{"formula": "COOH* on Ru(10-15) bearing 2.4 pre-adsorbed N,N′-dimethylacetamidinate (Me-amd) ligands per nm²", "case": "1.69 nm² cell, Me-amd: N,N'-dimethylacetamidinate", "xc": "rev-vdW-DF2", "remark": "this method missed its lab check on clean surfaces", "formation energy relative to H2O(g), CH4(g) and H2(g) [eV]": 0.75}
{"formula": "isolated Ta adatom at the A step of stepped Pt(111) (square microfacet)", "xc": "transition-state theory on RPBE with PBEsol's prefactor", "remark": "the same calculation in r2SCAN+rVV10 missed its lab check on barriers; the adatom is metastable, as it's lower once it enters or rearranges the surface; the prefactor is assumed, and may be tenfold off; only a scale, as the barrier is under 3 kT", "rate constant k(25 °C) per path for descent of the step by the exchange mechanism [s⁻¹]": 2e+12, "rate constant k(100 °C) per path for descent of the step by the exchange mechanism [s⁻¹]": 2.2e+12, "rate constant k(250 °C) per path for descent of the step by the exchange mechanism [s⁻¹]": 2.4e+12, "rate constant k(400 °C) per path for descent of the step by the exchange mechanism [s⁻¹]": 2.5e+12}